S substituting for O (SO) in indium gallium zinc oxide (R3m, no. 160) (ordered configuration, O site (1 Ga, 3 Zn neighbors), charge state q = 0, n_def = 1 × 10²⁰ cm⁻³, T = 300 K, BTE-RTA) was studied in HSE06 (partly with r2SCAN force constants) + T-matrix and Boltzmann transport (remark: the same calculation in r2SCAN missed its lab check; the real, disordered material conducts heat much less well), where its phonon mean free path (below which 50% of the heat is carried) equals 210 nm.